Task: estimate the HSE06 hybrid DFT result for C on O's site next to Y on Zr's site in HfZrO4 [Pc] (polar orthorhombic phase, Hf and Zr in alternate (001) planes, charge 0, spin 1/2, on the O site with 2 Hf and 1 Zr at a mean 2.11 Å, about C1 symmetry, nucleus: Zr with 7 O at 2.00 to 2.27 Å and 1 C at 2.73 Å, 2.73 Å from the atom with the most spin) (remark: this charge is never the stable one; the isotropic part is numerically unsure by about 3 MHz; the isotropic part lacks core polarization).
Answer: principal ⁹¹Zr hyperfine value (smallest in size) 3.14 MHz, principal ⁹¹Zr hyperfine value (middle in size) 5.92 MHz and principal ⁹¹Zr hyperfine value (largest in size) 6.57 MHz

Q: What does r2SCAN on HSE06 geometries give for an As–H defect pair (As_{Ge}–H_{i}) in argutite (germania) (charge +1, spin 1/2, about C1 symmetry, nucleus: Ge with 6 O at 1.85 to 1.91 Å, 3.41 Å from the atom with the most spin) (remark: this charge is never the stable one)?
A: The quadrupole coupling eQVzz/h of ⁷³Ge is 15.8 MHz and the net spin on the atom (in its Voronoi cell) is 0.006 electrons.

Q: What does r2SCAN molecular dynamics give for the recoil ejection of InF from the surface of fluorinated bixbyite In2O3(111), with 10.1 F per nm² (11.77 eV recoil along the outward surface normal applied to InF as a unit, bridging ligands included, 2 In-O, 3 In-F and 1 F-In surface bonds, In 1.32 Å beneath the topmost atom, 1.78 nm² supercell, T = 0 K, single MD trajectory, fragment taken as the kicked atoms with any ligands carried along, less any that detached)?
A: The kinetic energy of the departing fragment along the normal (at 120.39 fs) is 2.05 eV, the kinetic energy of the departing fragment along the normal (at 155.01 fs) is 1.55 eV and the kinetic energy of the departing fragment along the normal (at 189.98 fs) is 1.28 eV.

Task: estimate the RPBE result for cubic RuSi (ruthenium monosilicide) [Pm-3m] (constant hydrostatic P = −2 GPa, (110)[001] shear, other σij relaxed, stress and strain referenced to the state under P alone).
Answer: true shear stress (at 1.4% shear strain) 0.88 GPa, true shear stress (at 3.5% shear strain) 2.30 GPa, true shear stress (at 7% shear strain) 4.98 GPa and true shear stress (at 10.5% shear strain) 7.74 GPa

Q: What does HSE06 ΔSCF on r2SCAN geometries give for an O atom (of a hydroxyl; neighbours Ga at 1.89 Å (which has 4 O), Zn at 2.09 Å (4 O), Zn at 2.45 Å (5 O); H at 0.990 Å; 0.99 Å from the defect) at interstitial H (charge -1; as a hydroxyl; nearest metals Ga at 2.2 Å, Ga at 2.2 Å, Zn at 2.4 Å, Ga at 2.9 Å and Ga at 3.1 Å) in Ga-Zn-O in the amorphous phase (Ga:Zn at. ratio 2:1) (remark: a learned potential made the glass; metals trap two of the electrons; without the cell's charged background, about 0.2 eV higher per unit of positive charge)?
A: The core-level O 1s binding-energy shift (relative to its element's mean in the defect-free film) is 0.87 eV.

Task: estimate the LAK on r2SCAN geometries result for an O atom (bonded to 3 Ga; 3.04 Å from the defect) at an O vacancy (charge 0; the missing O was bonded to 4 Ga; nearest metals Ga at 1.5 Å, Ga at 2.0 Å, Ga at 2.3 Å, Ga at 2.4 Å and Ga at 3.3 Å) in In-Ga-O in the amorphous phase (In:Ga at. ratio 1:5) (remark: such values missed their lab check; a learned potential made the glass).
Answer: quadrupole coupling C_Q of ¹⁷O 4.37 MHz

Q: What does r2SCAN meta-GGA give for N on C's site next to Si on C's site in C [Fd-3m] (charge -1, Cs symmetry, local vibrational mode: the 2nd highest of 2)?
A: The harmonic wavenumber is 1383 cm-1, the harmonic wavenumber (¹⁵N in place of ¹⁴N at the defect's N) is 1368 cm-1 and the harmonic wavenumber (³⁰Si in place of ²⁸Si at the defect's Si) is 1381 cm-1.

Task: estimate the r2SCAN meta-GGA result for an extra V atom in amorphous Ru50Zr50 (relaxed from the largest voids, mean over sites) (remark: a learned potential made the glass).
Answer: Bader charge of V (at the easiest hop's saddle) 0.46 e, Bader volume of V (at the easiest hop's saddle) 13.0 Å³, magnetic moment of V (at the easiest hop's saddle) 0.5 μB and distance from V to its nearest atom (at the easiest hop's saddle) 2.24 Å